Relaxed structures from a DFT study of an N dangling bond (backed by three Ga) near the interface of Al2O3 on GaN(0001)

They can include metastable forms and reference structures, such as a clean host or a free molecule. Learned potentials proposed many of the starting structures, and made any amorphous part.

A reaction's end (Al52Ga75H4N75O79), relaxed in r2SCAN:
285
Lattice="11.4785 0 0 -0.4415 11.47 0 -0.3313 -0.3754 23.6772" pbc="T T T"
N 3.473 0.896 0.035
N 7.891 5.487 0.044
N 0.4 1.622 0.114
N 8.779 2.443 0.127
N 2.556 3.988 0.067
N 10.986 4.755 0.14
N 6.975 8.552 0.149
N 0.804 10.033 0.119
N 6.562 0.169 0.248
N 4.765 6.265 0.174
N 3.916 9.367 0.183
N 1.699 7.044 0.265
N 10.055 7.805 0.317
N 9.174 10.879 0.304
Ga 5.193 1.484 0.713
Ga 2.115 2.171 0.711
Ga 10.586 2.905 0.721
Ga 7.402 3.724 0.689
Ga 4.327 4.461 0.756
Ga 1.253 5.216 0.81
Ga 9.606 5.966 0.823
Ga 6.58 6.743 0.775
Ga 3.494 7.57 0.824
Ga 5.684 9.824 0.834
Ga 2.555 10.621 0.777
Ga 10.995 11.38 0.814
Ga 8.328 0.723 0.868
Ga 0.347 8.323 0.883
Ga 8.702 9.078 0.898
N 5.207 1.437 2.687
N 2.135 2.197 2.7
N 10.521 2.953 2.715
N 7.411 3.719 2.681
N 4.324 4.482 2.715
N 6.544 6.777 2.733
N 2.555 10.613 2.731
N 8.301 0.68 2.792
N 1.247 5.247 2.75
N 9.625 5.996 2.767
N 3.448 7.555 2.759
N 0.363 8.304 2.804
N 8.731 9.075 2.819
N 5.658 9.846 2.768
N 10.962 11.352 2.772
Ga 5.657 3.211 3.345
Ga 6.524 0.176 3.38
Ga 3.445 0.932 3.354
Ga 0.367 1.683 3.355
Ga 8.752 2.476 3.367
Ga 2.566 3.962 3.372
Ga 10.956 4.721 3.382
Ga 7.851 5.487 3.369
Ga 4.775 6.265 3.36
Ga 1.687 7.024 3.407
Ga 10.062 7.784 3.406
Ga 6.965 8.558 3.413
Ga 3.881 9.347 3.384
Ga 0.802 10.097 3.413
Ga 9.191 10.87 3.41
N 6.52 0.169 5.327
N 3.43 0.923 5.314
N 0.35 1.68 5.324
N 8.74 2.46 5.331
N 5.647 3.216 5.303
N 2.547 3.974 5.332
N 10.945 4.736 5.342
N 7.847 5.505 5.321
N 4.763 6.279 5.314
N 3.872 9.342 5.332
N 1.67 7.027 5.352
N 10.06 7.793 5.353
N 6.965 8.575 5.355
N 0.788 10.088 5.356
N 9.181 10.866 5.358
Ga 4.32 4.49 5.933
Ga 8.289 0.671 5.967
Ga 5.19 1.438 5.953
Ga 2.105 2.187 5.972
Ga 10.509 2.949 5.976
Ga 7.408 3.725 5.962
Ga 1.224 5.246 5.989
Ga 9.611 6.007 5.969
Ga 6.53 6.784 5.96
Ga 3.436 7.553 5.959
Ga 0.345 8.305 5.989
Ga 8.743 9.078 5.983
Ga 5.637 9.859 5.969
Ga 2.547 10.615 5.975
Ga 10.95 11.372 5.987
N -0.086 -0.113 7.942
N 8.281 0.66 7.922
N 5.17 1.444 7.9
N 2.089 2.186 7.937
N 10.504 2.942 7.938
N 7.401 3.731 7.916
N 4.311 4.503 7.877
N 9.594 6.009 7.92
N 6.53 6.806 7.907
N 3.421 7.561 7.908
N 0.337 8.297 7.942
N 8.751 9.076 7.932
N 5.625 9.876 7.916
N 2.527 10.614 7.921
N 1.206 5.249 7.96
Ga 8.725 2.441 8.544
Ga 5.621 3.223 8.518
Ga 2.564 3.97 8.528
Ga 4.759 6.29 8.501
Ga 6.965 8.609 8.527
Ga 3.857 9.353 8.541
Ga 6.5 0.198 8.567
Ga 3.419 0.914 8.57
Ga 0.331 1.653 8.607
Ga 10.891 4.737 8.573
Ga 7.831 5.52 8.566
Ga 1.668 7.046 8.574
Ga 10.054 7.776 8.585
Ga 0.781 10.07 8.601
Ga 9.183 10.868 8.572
N 4.761 6.312 10.429
N 6.46 0.259 10.519
N 3.389 0.905 10.524
N 8.714 2.446 10.484
N 5.602 3.243 10.454
N 2.585 3.97 10.485
N 10.853 4.737 10.549
N 7.791 5.53 10.534
N 10.048 7.746 10.539
N 6.961 8.666 10.462
N 3.84 9.37 10.479
N 9.195 10.876 10.516
N 0.311 1.619 10.598
N 1.683 7.021 10.56
N 0.786 10.007 10.56
Ga 1.204 5.207 10.98
Ga 2.096 2.192 11.119
Ga 10.452 2.919 11.125
Ga 7.369 3.713 11.051
Ga 4.35 4.552 11.08
Ga 6.489 6.871 11.084
Ga 3.471 7.589 11.086
Ga 8.752 9.104 11.089
Ga 5.607 9.932 11.08
Ga 8.263 0.658 11.18
Ga 5.105 1.518 11.19
Ga 0.319 8.231 11.245
Ga 2.517 10.595 11.199
Ga 9.517 6.018 11.28
Ga -0.532 11.251 11.276
H 8.305 0.574 12.709
O 1.083 4.997 12.812
O 1.844 2.397 12.943
O 7.278 3.353 12.874
O 4.743 4.777 12.942
O 6.535 7.394 12.854
O 3.864 7.551 12.894
O 9.032 8.956 12.919
O 5.283 10.057 12.891
O 4.668 1.978 12.991
O 10.385 3.005 13.07
O 9.002 6.14 13.142
O 0.195 7.817 13.139
O -0.277 10.638 13.055
O 2.512 10.815 13.078
Al 0.561 3.509 13.695
Al 8.1 7.676 13.669
Al 5.596 3.322 13.779
Al 5.265 8.451 13.814
Al 8.71 2.935 13.885
Al 4.04 6.108 13.898
Al 0.838 6.355 13.902
Al 4.095 10.965 13.985
Al 10.53 9.175 14.061
Al 2.961 2.331 14.349
Al 1.08 11.077 14.275
O 8.616 1.341 14.696
O 2.433 6.166 14.72
O -0.287 5.316 14.857
Al 9.353 5.769 14.916
O 6.932 8.649 14.857
O 5.543 0.515 15.031
O 0.383 0.81 15.022
O 4.152 3.521 15.047
O 4.251 9.481 14.995
O 5.04 6.888 15.097
O 9.589 7.661 15.109
O 3.102 0.703 15.161
O 6.671 3.002 15.236
O 1.444 3.14 15.212
O 8.958 4.063 15.17
O 0.659 9.553 15.21
O 9.418 10.28 15.195
Al 10.127 0.54 15.283
Al 7.031 1.202 15.599
O 7.512 5.981 15.703
Al 7.943 9.676 15.925
Al 6.471 7.358 16.141
Al 7.453 4.252 16.294
Al 0.616 2.074 16.432
Al 2.512 6.516 16.444
Al 4.497 0.887 16.527
Al -0.109 5.22 16.641
O 7.252 11.125 16.565
O 10.305 1.62 16.673
Al 4.089 9.217 16.682
Al 4.31 3.922 16.766
O 0.779 6.743 16.799
O 2.68 8.209 16.795
Al 0.923 8.797 16.802
O 9.75 5.88 16.97
Al 9.538 7.652 17.046
O 7.917 8.333 17.101
O 6.172 1.48 17.229
O 3.834 2.35 17.436
O 0.171 3.687 17.434
O 5.9 4.515 17.386
O 3.187 5.21 17.41
O 5.33 8.103 17.379
O 10.706 8.92 17.431
O 3.972 10.803 17.508
O 1.45 1.263 17.706
O 8.52 3.849 17.768
Al 9.548 2.461 17.983
Al 7.161 0.393 18.091
O 1.512 9.721 18.362
Al 1.556 -0.059 18.731
O 8.56 1.17 18.735
Al 9.072 5.38 18.698
O 9.665 7.229 19.027
Al 5.071 7.703 19.086
Al 10.321 9.332 19.122
Al 3.463 2.345 19.183
Al 5.928 4.661 19.203
Al 0.354 3.525 19.319
O 5.92 10.823 19.276
O 10.647 2.212 19.388
O 2.197 3.635 19.358
O 10.733 4.989 19.391
Al 2.925 5.334 19.368
O 4.654 6.018 19.406
O 8.752 10.16 19.377
Al 4.082 10.669 19.39
O -0.495 11.04 19.391
O 1.66 6.645 19.456
O 3.734 8.838 19.454
O 3.17 0.527 19.586
Al 1.918 8.455 19.642
Al 9.949 0.529 19.687
O 4.935 3.257 19.747
O 7.557 5.219 19.716
Al -0.227 6.675 19.844
O 6.508 8.129 19.943
Al 7.161 9.713 19.864
O 0.103 8.489 20.103
O 0.559 3.677 21.259
O 3.068 5.138 21.291
O 3.945 10.687 21.326
O 9.364 0.64 21.393
O 6.789 2.075 21.372
O 2.025 8.791 21.444
O 3.417 2.272 21.466
O 1.394 -0.127 21.636
Al 5.33 2.96 21.627
O 8.995 3.855 21.576
O 5.835 4.8 21.56
O 10.772 6.303 21.569
O 7.275 9.775 21.635
Al 7.634 5.137 21.672
O 8.024 6.93 21.733
O 4.822 7.663 21.73
Al 3.149 0.485 21.794
O 10.039 9.255 21.787
Al 8.404 2.127 21.928
Al 2.237 3.649 21.861
Al 6.644 8.089 21.892
Al 0.43 9.555 21.89
Al 10.635 4.499 21.953
Al 4.491 5.908 21.996
Al 3.669 9.038 22.012
H 0.82 0.449 22.245
Al 9.627 7.513 22.176
Al 8.791 10.503 22.167
H 6.272 -0.218 22.904
H 1.343 6.69 22.923
N 5.289 2.862 23.654

A reaction's end (Al52Ga75H4N75O79), relaxed in r2SCAN:
285
Lattice="11.4785 0 0 -0.4415 11.47 0 -0.3313 -0.3754 23.6772" pbc="T T T"
N 7.878 5.513 0.044
N 0.808 10.123 0.039
N 0.363 1.771 0.072
N 8.752 2.474 0.126
N 2.571 4.024 0.071
N 10.968 4.809 0.056
N 6.55 0.189 0.235
N 4.764 6.287 0.193
N 6.978 8.569 0.153
N 3.913 9.382 0.186
N 1.695 7.092 0.253
N 10.061 7.854 0.287
N 9.172 10.916 0.284
Ga 11.442 0.01 0.722
Ga 5.169 1.499 0.684
Ga 2.106 2.202 0.685
Ga 10.539 2.997 0.731
Ga 7.384 3.753 0.692
Ga 4.329 4.486 0.772
Ga 1.231 5.259 0.766
Ga 9.611 6.011 0.784
Ga 6.577 6.769 0.785
Ga 3.489 7.594 0.83
Ga 0.351 8.398 0.834
Ga 5.681 9.844 0.824
Ga 2.553 10.649 0.752
Ga 8.316 0.75 0.855
Ga 8.709 9.113 0.884
N 5.198 1.46 2.668
N 2.132 2.225 2.679
N 10.506 3.001 2.716
N 7.403 3.749 2.682
N 4.322 4.51 2.725
N 1.237 5.282 2.72
N 9.625 6.035 2.74
N 6.544 6.807 2.74
N 2.553 10.642 2.711
N 10.965 11.404 2.711
N 8.296 0.71 2.781
N 3.447 7.582 2.763
N 0.363 8.353 2.767
N 8.733 9.111 2.806
N 5.657 9.872 2.762
Ga 3.439 0.959 3.341
Ga 0.361 1.722 3.332
Ga 5.651 3.231 3.339
Ga 6.519 0.202 3.368
Ga 8.743 2.505 3.364
Ga 2.554 3.995 3.352
Ga 10.952 4.766 3.373
Ga 7.857 5.517 3.359
Ga 4.774 6.293 3.362
Ga 1.677 7.06 3.383
Ga 10.068 7.821 3.381
Ga 6.968 8.59 3.406
Ga 3.877 9.377 3.375
Ga 0.794 10.144 3.383
Ga 9.202 10.909 3.38
N 6.521 0.193 5.32
N 3.43 0.948 5.305
N 0.35 1.707 5.308
N 8.741 2.482 5.327
N 5.647 3.235 5.299
N 2.544 4 5.318
N 10.947 4.765 5.334
N 7.854 5.529 5.314
N 4.765 6.303 5.316
N 1.667 7.055 5.336
N 10.065 7.82 5.336
N 3.872 9.369 5.327
N 0.786 10.12 5.336
N 9.188 10.895 5.338
N 6.97 8.602 5.351
Ga 5.19 1.458 5.949
Ga 4.319 4.511 5.922
Ga 3.434 7.579 5.948
Ga -0.085 -0.07 5.978
Ga 8.293 0.692 5.959
Ga 2.104 2.213 5.96
Ga 10.512 2.975 5.964
Ga 7.41 3.748 5.952
Ga 1.226 5.274 5.979
Ga 9.616 6.036 5.96
Ga 6.536 6.808 5.95
Ga 0.347 8.336 5.977
Ga 8.751 9.107 5.968
Ga 5.638 9.883 5.964
Ga 2.544 10.64 5.967
N -0.08 -0.093 7.939
N 8.287 0.674 7.92
N 5.173 1.458 7.899
N 2.094 2.204 7.929
N 10.512 2.961 7.931
N 7.407 3.746 7.907
N 4.315 4.519 7.87
N 9.604 6.028 7.915
N 6.54 6.822 7.899
N 3.426 7.581 7.901
N 0.344 8.32 7.937
N 8.762 9.098 7.923
N 5.63 9.892 7.916
N 2.529 10.632 7.92
N 1.214 5.269 7.954
Ga 8.733 2.459 8.534
Ga 5.628 3.239 8.508
Ga 2.569 3.987 8.523
Ga 4.767 6.308 8.486
Ga 6.977 8.625 8.516
Ga 3.86 9.37 8.539
Ga 6.505 0.214 8.566
Ga 3.42 0.933 8.57
Ga 0.338 1.673 8.605
Ga 10.901 4.754 8.568
Ga 7.84 5.534 8.554
Ga 1.675 7.065 8.567
Ga 10.062 7.795 8.579
Ga 0.785 10.091 8.606
Ga 9.192 10.885 8.576
N 5.614 3.253 10.445
N 4.776 6.325 10.414
N 6.465 0.266 10.528
N 3.388 0.919 10.531
N 8.728 2.457 10.476
N 2.595 3.98 10.483
N 10.87 4.746 10.549
N 7.807 5.533 10.521
N 10.061 7.756 10.537
N 6.984 8.671 10.453
N 3.847 9.38 10.485
N 9.209 10.888 10.528
N 0.323 1.632 10.598
N 1.695 7.035 10.556
N 0.793 10.023 10.579
Ga 7.38 3.72 11.046
Ga 1.221 5.219 10.983
Ga 2.101 2.211 11.139
Ga 10.466 2.929 11.126
Ga 4.363 4.564 11.067
Ga 6.508 6.872 11.067
Ga 3.485 7.592 11.086
Ga 8.769 9.112 11.097
Ga 5.626 9.927 11.062
Ga 8.273 0.675 11.176
Ga 5.106 1.535 11.19
Ga 0.332 8.239 11.243
Ga 2.527 10.61 11.21
Ga 9.531 6.02 11.267
Ga -0.518 11.274 11.3
H 8.322 0.621 12.709
O 1.128 5.019 12.818
O 6.585 7.37 12.84
O 7.288 3.341 12.87
O 4.762 4.79 12.92
O 3.883 7.517 12.893
O 9.071 8.96 12.932
O 5.344 9.986 12.884
O 4.647 2.019 12.978
O 1.818 2.409 12.967
O 10.395 2.994 13.073
O 9.032 6.124 13.131
O -0.253 10.708 13.106
O 2.557 10.82 13.108
O 0.219 7.847 13.15
Al 0.545 3.555 13.736
Al 8.145 7.661 13.669
Al 5.593 3.338 13.761
Al 5.312 8.371 13.808
Al 8.719 2.892 13.874
Al 4.028 6.075 13.913
Al 0.851 6.377 13.908
Al 4.164 10.847 13.949
Al 10.566 9.194 14.078
Al 1.125 11.108 14.331
Al 2.947 2.352 14.362
O 8.628 1.315 14.737
O -0.278 5.259 14.805
O 2.433 6.189 14.756
Al 9.344 5.724 14.905
O 6.965 8.599 14.862
O 5.494 0.491 14.981
O 4.13 3.579 15.022
O 4.272 9.401 14.986
O 5.074 6.842 15.079
O 9.616 7.612 15.12
O 0.416 0.744 15.213
O 3.025 0.748 15.234
O 6.646 2.973 15.224
O 8.955 4.016 15.164
O 0.689 9.573 15.236
O 9.436 10.252 15.236
O 1.422 3.106 15.252
Al 10.133 0.513 15.361
Al 6.994 1.164 15.562
O 7.528 5.94 15.677
Al 7.964 9.614 15.946
Al 6.492 7.309 16.143
Al 7.44 4.225 16.277
Al 4.455 0.864 16.501
Al 0.637 2.041 16.542
Al 2.462 6.524 16.491
O 7.191 11.056 16.517
Al -0.101 5.186 16.582
Al 4.29 3.945 16.748
Al 4.093 9.174 16.678
O 10.302 1.588 16.757
O 0.744 6.693 16.8
O 2.634 8.226 16.863
Al 0.932 8.942 16.872
O 9.761 5.782 16.965
Al 9.575 7.563 17.068
O 7.946 8.258 17.11
O 6.117 1.44 17.186
O 3.767 2.369 17.378
O 0.173 3.687 17.392
O 5.885 4.52 17.366
O 3.153 5.197 17.436
O 5.329 8.053 17.368
O 10.705 8.874 17.455
O 3.987 10.768 17.459
O 8.472 3.811 17.772
Al 7.062 0.299 18.032
Al 9.399 2.381 18.003
O 1.299 1.554 18.23
O 1.5 9.855 18.44
O 8.432 1.087 18.708
Al 9.114 5.274 18.749
O 9.711 7.047 19.016
Al 3.445 2.363 19.131
Al 0.413 3.21 19.1
Al 5.058 7.683 19.083
Al 10.317 9.374 19.115
Al 1.527 0.012 19.192
Al 5.915 4.664 19.191
O 8.694 10.09 19.349
O 5.887 10.751 19.254
O -0.639 11.071 19.308
O 10.456 2.212 19.429
Al 2.908 5.339 19.399
O 4.634 6.006 19.413
O 1.661 6.646 19.435
O 3.72 8.815 19.421
Al 4.07 10.646 19.365
O 3.363 0.599 19.528
O 2.151 3.656 19.525
O 10.824 4.796 19.613
Al 1.912 8.467 19.643
Al 9.816 0.491 19.676
O 4.894 3.287 19.717
O 7.552 5.182 19.722
Al -0.181 6.62 19.835
O 6.496 8.079 19.946
Al 7.123 9.667 19.869
O 0.087 8.479 20.055
O 1.598 -0.282 21.109
O 3.026 5.164 21.331
O 3.959 10.629 21.309
O 9.285 0.627 21.385
O 6.748 2.058 21.358
O 3.461 2.258 21.5
O 2.022 8.656 21.463
Al 5.303 2.952 21.622
O 0.511 3.248 21.558
O 8.943 3.844 21.571
O 5.807 4.797 21.566
O 10.816 6.316 21.568
O 7.258 9.754 21.632
Al 3.155 0.44 21.727
Al 7.606 5.142 21.679
O 8.043 6.928 21.724
O 4.824 7.651 21.74
O 10.045 9.281 21.738
Al 10.593 4.501 21.806
Al 0.477 9.625 21.796
Al 8.355 2.124 21.93
Al 2.314 3.612 21.872
Al 6.642 8.071 21.902
Al 4.477 5.912 22.021
Al 3.652 9.007 22.012
Al 9.653 7.536 22.143
H 0.283 2.472 22.19
Al 8.775 10.492 22.153
H 6.259 -0.208 22.891
H 1.364 6.757 22.911
N 3.107 0.531 23.66
N 5.279 2.883 23.659

A reaction's end (Al52Ga75H4N75O79), relaxed in r2SCAN:
285
Lattice="11.4785 0 0 -0.4415 11.47 0 -0.3313 -0.3754 23.6772" pbc="T T T"
N 7.858 5.497 0.033
N 0.791 10.087 0.03
N 8.737 2.456 0.105
N 2.522 4.005 0.075
N 10.95 4.785 0.118
N 6.96 8.553 0.145
N 6.536 0.172 0.226
N 0.333 1.687 0.185
N 4.745 6.264 0.164
N 1.681 7.061 0.246
N 3.902 9.364 0.184
N 10.042 7.831 0.286
N 9.152 10.888 0.279
Ga 5.157 1.483 0.668
Ga 2.155 2.193 0.697
Ga 7.352 3.737 0.669
Ga 4.309 4.467 0.747
Ga 2.542 10.626 0.739
Ga 8.297 0.731 0.846
Ga 10.472 3.008 0.764
Ga 1.221 5.242 0.797
Ga 9.573 6.003 0.798
Ga 6.553 6.749 0.767
Ga 3.478 7.572 0.814
Ga 0.339 8.356 0.828
Ga 5.666 9.827 0.821
Ga 10.963 11.336 0.792
Ga 8.681 9.082 0.88
N 5.182 1.441 2.658
N 2.109 2.201 2.667
N 10.499 2.971 2.715
N 7.393 3.728 2.669
N 4.304 4.489 2.709
N 1.224 5.263 2.738
N 9.609 6.014 2.748
N 6.528 6.786 2.727
N 2.537 10.622 2.703
N 10.951 11.374 2.734
N 8.285 0.691 2.772
N 3.434 7.562 2.75
N 0.351 8.33 2.762
N 8.72 9.09 2.803
N 5.646 9.854 2.757
Ga 3.429 0.936 3.337
Ga 5.638 3.214 3.328
Ga 6.505 0.185 3.362
Ga 0.351 1.696 3.354
Ga 8.724 2.484 3.365
Ga 2.545 3.975 3.355
Ga 10.939 4.748 3.382
Ga 7.837 5.497 3.356
Ga 4.76 6.272 3.353
Ga 1.67 7.043 3.389
Ga 10.056 7.802 3.385
Ga 6.953 8.567 3.401
Ga 3.866 9.356 3.366
Ga 0.793 10.111 3.397
Ga 9.176 10.883 3.393
N 6.515 0.179 5.312
N 3.421 0.933 5.297
N 0.344 1.69 5.312
N 8.737 2.467 5.322
N 5.64 3.221 5.289
N 2.536 3.98 5.314
N 10.939 4.745 5.336
N 7.845 5.513 5.308
N 4.756 6.287 5.306
N 1.661 7.039 5.336
N 10.059 7.804 5.335
N 6.963 8.585 5.343
N 3.863 9.354 5.317
N 0.781 10.102 5.34
N 9.182 10.878 5.341
Ga 5.183 1.444 5.944
Ga 7.403 3.734 5.948
Ga 4.312 4.496 5.921
Ga 6.527 6.791 5.946
Ga 3.429 7.564 5.947
Ga 11.388 -0.087 5.988
Ga 8.285 0.678 5.957
Ga 2.101 2.197 5.969
Ga 10.506 2.959 5.975
Ga 1.222 5.257 5.983
Ga 9.608 6.02 5.961
Ga 0.341 8.317 5.983
Ga 8.743 9.088 5.97
Ga 5.631 9.867 5.954
Ga 2.542 10.626 5.969
N -0.078 -0.099 7.943
N 8.289 0.665 7.91
N 5.171 1.447 7.89
N 2.093 2.196 7.93
N 10.515 2.947 7.936
N 7.411 3.735 7.898
N 4.31 4.507 7.865
N 9.604 6.017 7.912
N 6.538 6.81 7.89
N 3.423 7.57 7.895
N 0.344 8.309 7.936
N 8.762 9.087 7.919
N 5.628 9.878 7.901
N 2.53 10.625 7.918
N 1.213 5.256 7.954
Ga 8.734 2.447 8.538
Ga 5.631 3.23 8.5
Ga 2.568 3.974 8.537
Ga 4.765 6.296 8.483
Ga 6.975 8.613 8.51
Ga 3.86 9.36 8.535
Ga 6.508 0.2 8.551
Ga 3.419 0.927 8.578
Ga 0.345 1.665 8.624
Ga 10.901 4.744 8.574
Ga 7.839 5.524 8.553
Ga 1.674 7.052 8.57
Ga 10.062 7.784 8.58
Ga 0.787 10.079 8.608
Ga 9.191 10.876 8.573
N 5.627 3.251 10.427
N 4.777 6.318 10.406
N 6.985 8.664 10.442
N 6.483 0.248 10.498
N 3.396 0.923 10.534
N 8.736 2.449 10.476
N 2.597 3.972 10.498
N 10.872 4.741 10.549
N 7.811 5.53 10.515
N 10.066 7.75 10.534
N 3.85 9.373 10.475
N 9.214 10.884 10.52
N 0.342 1.633 10.621
N 1.694 7.026 10.555
N 0.798 10.017 10.572
Ga 7.389 3.716 11.045
Ga 1.221 5.213 10.997
Ga 10.472 2.925 11.137
Ga 4.373 4.555 11.063
Ga 6.507 6.867 11.064
Ga 3.486 7.585 11.081
Ga 8.77 9.107 11.086
Ga 5.629 9.921 11.055
Ga 8.276 0.666 11.173
Ga 5.142 1.519 11.165
Ga 2.12 2.21 11.197
Ga 0.336 8.235 11.247
Ga 2.535 10.609 11.202
Ga 9.532 6.017 11.269
Ga -0.514 11.268 11.292
H 8.308 0.609 12.706
O 1.101 5.029 12.83
O 6.579 7.385 12.829
O 4.784 1.938 12.941
O 7.314 3.368 12.87
O 4.768 4.779 12.908
O 3.877 7.508 12.883
O 9.071 8.963 12.916
O 5.333 9.998 12.871
O 1.833 2.453 13.036
O 10.393 3.003 13.075
O 9.03 6.131 13.128
O -0.252 10.708 13.088
O 2.554 10.836 13.086
O 0.222 7.855 13.156
Al 5.601 3.311 13.738
Al 8.138 7.673 13.655
Al 0.509 3.59 13.784
Al 5.292 8.384 13.8
Al 8.726 2.904 13.879
Al 4.025 6.067 13.911
Al 0.836 6.38 13.93
Al 4.165 10.898 13.931
Al 10.567 9.202 14.063
Al 1.13 11.14 14.299
Al 2.845 2.401 14.514
O 8.65 1.332 14.745
O -0.291 5.236 14.822
O 2.424 6.199 14.755
O 6.963 8.622 14.847
Al 9.338 5.737 14.907
O 5.533 0.471 15.006
O 4.116 3.601 14.988
O 4.248 9.423 14.966
O 5.078 6.858 15.056
O 9.647 7.625 15.096
O 3.043 0.747 15.213
O 0.416 0.786 15.167
O 6.646 2.979 15.221
O 8.973 4.018 15.178
O 0.711 9.627 15.227
O 9.439 10.246 15.211
Al 10.143 0.503 15.361
O 1.359 3.147 15.351
Al 7.021 1.176 15.585
O 7.526 5.943 15.646
Al 7.957 9.642 15.937
Al 6.497 7.32 16.119
Al 7.458 4.223 16.283
Al 4.496 0.844 16.493
Al 2.418 6.496 16.502
Al 0.624 1.977 16.627
Al -0.16 5.069 16.626
O 7.251 11.095 16.554
Al 4.339 3.966 16.717
Al 4.068 9.162 16.656
O 10.323 1.444 16.834
O 2.585 8.22 16.841
O 0.743 6.504 16.896
Al 0.974 9.103 16.884
O 9.727 5.827 16.956
Al 9.618 7.613 17.014
O 7.967 8.274 17.077
O 6.144 1.443 17.202
O 3.81 2.372 17.275
O 5.325 8.058 17.344
O 5.917 4.527 17.362
O 3.224 5.217 17.408
O 10.764 8.906 17.43
O -0.01 3.558 17.502
O 3.973 10.757 17.455
O 8.499 3.821 17.767
Al 9.554 2.46 18.021
Al 7.141 0.37 18.074
O 1.504 1.394 18.11
O 1.552 9.858 18.47
Al 9.055 5.363 18.691
O 8.488 1.19 18.755
Al 3.295 2.323 18.963
O 9.692 7.227 18.999
Al 5.067 7.679 19.058
Al 10.263 9.305 19.113
Al 1.525 -0.019 19.201
Al 5.887 4.639 19.19
O 5.9 10.798 19.248
O 2.129 3.679 19.343
O -0.637 11.022 19.306
Al 0.305 3.472 19.379
O 10.702 4.963 19.444
Al 2.922 5.322 19.369
O 4.643 6.013 19.415
O 3.742 8.815 19.42
O 8.673 10.124 19.35
Al 4.085 10.656 19.355
O 10.558 2.2 19.497
O 1.669 6.644 19.455
O 3.389 0.607 19.596
Al 1.938 8.448 19.646
Al 9.856 0.504 19.675
O 4.803 3.273 19.665
O 7.529 5.209 19.7
Al -0.201 6.669 19.812
O 6.492 8.096 19.933
Al 7.105 9.689 19.862
O 0.109 8.505 20.075
O 1.574 -0.279 21.133
O 6.726 2.086 21.338
O 0.531 3.625 21.306
O 3.039 5.136 21.298
O 3.972 10.623 21.321
O 9.317 0.63 21.408
O 3.399 2.287 21.547
Al 5.234 2.941 21.55
O 5.8 4.772 21.528
O 2.035 8.651 21.467
O 8.957 3.857 21.575
Al 7.597 5.131 21.645
O 10.78 6.319 21.553
O 7.234 9.759 21.632
Al 3.159 0.459 21.673
O 8.016 6.92 21.721
O 4.824 7.642 21.739
O 10.019 9.262 21.735
Al 0.47 9.592 21.76
Al 8.342 2.133 21.894
Al 2.229 3.644 21.864
Al 10.603 4.519 21.913
Al 6.626 8.069 21.884
Al 4.472 5.896 21.98
Al 3.66 9.004 22.007
Al 9.624 7.525 22.138
Al 8.758 10.478 22.138
H -0.018 1.29 22.84
H 6.241 -0.233 22.882
H 1.347 6.712 22.903
N 3.089 0.51 23.647
N 5.256 2.865 23.644
